First-principles data

With HSE, we obtain for the vacancy-In pair (V_O–In_Hf) in baddeleyite-type HfO2 (charge -2, spin 1/2, on the O site with 3 Hf at a mean 2.08 Å, about C1 symmetry, nucleus: O with 3 Hf at 2.04 to 2.14 Å, 3.78 Å from the atom with the most spin) a l = 1 component of the spin population in the atom's PAW sphere of 0.005 electrons. Calculations on the reaction O-H* + Ru(cymene)(chd) → O-Ru(cymene)(chd·H)* (Ru(cymene)(chd) = (1,3-cyclohexadiene)(p-cymene)ruthenium) at a full inhibitor layer of acetic acid (bound by AcOH + OH* → C2H3O2* + H2O; 3.4 per nm²), less one molecule per cell, on OH-terminated amorphous SiO2 (4.1 OH nm⁻²) (1.45 nm² cell) with r2SCAN+rVV10 (remark: not checked against measurements; one patch of a glass that a learned potential made; the slab has a lower form) yield an energy change of reaction from isolated reactants to adsorbed products of -0.30 eV. Calculations on interstitial O in InGaZnO4 (space group P2/m) (Ga and Zn ordered in rows, charge +1, spin 1/2, about Cs symmetry, nucleus: O with 1 O at 1.31 Å and 2 In at 2.27 Å, part of the defect, 1.31 Å from the atom with the most spin) with HSE (remark: the state is in doubt) yield a l = 1 component of the spin population in the atom's PAW sphere of 0.358 electrons. Calculations on an In atom (with a share of the trapped electrons; neighbours O at 2.12, 2.16, 2.24, 2.46 and 2.51 Å; nearest metal In at 2.81 Å; 3.75 Å from the defect) at interstitial H (charge -1; as a hydroxyl; nearest metals Ga at 2.3 Å, In at 2.4 Å, In at 2.6 Å, Zn at 2.7 Å and In at 2.7 Å) in amorphous multicomponent oxide with In, Ga and Zn cations in a mole ratio of 4:1:1 with HSE06 on r2SCAN geometries (remark: such values missed their lab check, which had only other elements; a learned potential made the glass; metals trap two of the electrons, and in HSE06 such forms are almost never as stable as charge +1) yield a ¹¹⁵In NMR quadrupolar coupling parameter C_Q of -306 MHz and an asymmetry ηQ of the quadrupole coupling tensor of 0.18. Calculations on interstitial As in diamond-cubic Ge (space group Fd-3m) (charge -1, no free-carrier scattering) with r2SCAN + T-matrix and Boltzmann transport (remark: this method missed its lab check on dopants that give free carriers; rough, as an atom is too loosely held to be harmonic) yield a 300 K lattice thermal conductivity at a defect density of 1E17 cm-3 of 60.2 W/m·K, a lattice thermal conductivity κL (300 K, 1e18 defects/cm³) of 58.7 W/m·K, a κph (T = 300 K, n_def = 1 × 10¹⁹ cm⁻³) of 49.9 W/m·K, a lattice thermal conductivity (LTC) with 1 × 10^20 defects/cm^3 at T = 300 K of 28.3 W/m·K and a phonon thermal conductivity at 300 K and a defect density of 1 × 10²¹ cm⁻³ of 10.3 W/m·K. With B3LYP-D4/C-PCM, we obtain for the intermediate in the aqueous cleavage of the B-O bond of B(OH)2-OPO(OH)2 (a cluster model of borophosphosilicate glass) by F⁻ (3 further explicit waters, etchant at 1 mol/L, associative path; at this point: adduct) a boron–oxygen separation along the bond to the leaving group of 1.509 Å, a new B–F bond length of 1.427 Å and an angle of the new bond relative to the bond to the leaving group of 105 degrees. Calculations on an O atom (bonded to 2 Si at 1.67 to 1.81 Å and 1 Al at 1.89 Å; 4.6 Å from the defect's centre; 0.5 Å into the amorphous Al2O3 from the interface) at an O vacancy (charge +2; 1.7 Å into the amorphous SiO2 from the interface) in a stack of non-crystalline Al2O3 layer over a non-crystalline SiO2 underlayer with r2SCAN ΔSCF on HSE06 geometries (remark: atoms' shifts narrowly missed their lab check; one small model of the interface; atoms move off their sites; not converged with the cell's size) yield an O 1s binding energy shift with respect to the same atom without the defect of 3.80 eV. With ωB97X-D3(BJ), we obtain for gaseous BMeF2 (name: difluoro(methyl)borane) a B partial atomic charge (Hirshfeld) of 0.33 e, a net Hirshfeld charge on the Me ligand of -0.03 e and a Hirshfeld charge per F atom of -0.15 e.